Simulation summary

F_C at a 90° C-core Shockley partial on the (0001) basal plane of SiC [P6₃mc] (4H polytype, Burgers vector 1/3⟨1-100⟩, line along ⟨11-20⟩, glide plane (0001), core structure: glide set, with the single-period reconstruction, one defect per 12.3 Å of line) was studied in r²SCAN, where its distance from F to its nearest atom (at the core, charge +1) equals 1.79 Å, its Löwdin charge of F (at the core, charge +1) equals -0.39 e, its distance of its best site from the core's centre (charge +1) equals 1.4 Å and its excess Voronoi volume of its best site in the clean core (charge +1) equals -6.0 %.